adsorbate-free TiN(100) paired with non-crystalline SiO2 bearing 4.1 OH per square nanometre, initial uptake of MoOCl4 after the inhibitor trimethoxy(propyl)silane (100 Pa; a full layer wherever it stays), at 10 Pa precursor | transition-state theory on r2SCAN+rVV10 (no better than guessing on published processes) (remark: this method missed its lab check on sticking probabilities; first steps on ideal surfaces, not a film's selectivity; one patch of a glass that a learned potential made; the slab has a lower form; this approach missed its lab check on selectivity; uptake on TiN(100) may be too high) | decimal log of the ratio of uptake rates on TiN(100) and on SiO2 at 250 °C 1.2 | decimal log of the ratio of uptake rates on TiN(100) and on SiO2 at 400 °C 1.8 | decimal log of the ratio of uptake rates on TiN(100) and on SiO2 at 550 °C 2.3